## Na₂MgPb (P4/nmm, No. 129), (100) face
r2SCAN results
E_surf: 0.39 J/m2

## Hg2TeI2 (I-42d), (210) surface
r²SCAN+rVV10 results
E_surf: 0.12 J/m2

## Cs₂Ga₆Ge₃Te₁₄ (P3̄m1, No. 164), (112̄0) face
r²SCAN+rVV10 results
E_surf: 0.32 J/m2

## NaCu₃Te₂ (R3m, No. 160), (011̄2) face
r²SCAN+rVV10 results
remark: may be polar
E_surf: 0.41 J/m2